formula & space group & functional & result \\
\hline
CsMgPdF5 & Imma & r2SCAN & hole mass (along a) 0.50 m_e; hole mass (along c) 19 m_e; hole mass (along b) 26 m_e \\
La2FePtO6 & P-1 & r²SCAN+U & magnetic moment 0.00 μB/atom \\
Sr3Ta2VO9 & P-3m1 & r²SCAN+U shifted to the HSE06 gap & calculated onset above band gap 0.48 eV; onset of direct absorption at 10 per μm 2.13 eV; direct absorption at 589 nm 6.5 per μm; efficiency of an ideal solar cell 0.5 μm thick by direct absorption 16.9 % \\
SrBi2O6Te & #146 & r2SCAN & shear modulus 16.7 GPa; Young's modulus 42.5 GPa; Poisson ratio 0.27; density 6.92 g/cm³; hydrostatic bulk modulus 19.5 GPa; universal anisotropy index 4.8 \\